formula; symmetry; theory; volumetric mass density [g/cm^3]; energy relative to the most stable decomposition products [meV/atom]; cohesion energy [eV atom⁻¹]
AsTeO4Br; P2_1/m; r2SCAN+rVV10; 4.76; 26; 3.68